Calculations on Co(PF3)3 adsorbed on Al/Co-terminated CoAl(110) with rev-vdW-DF2 (remark: some starts fell apart, so it may be short-lived) yield a shortest adsorbate-to-substrate Co–Al bond distance of 2.42 Å, a maximum Co-P bond length within the adsorbate of 2.08 Å and a maximum F-P bond length within the adsorbate of 1.60 Å.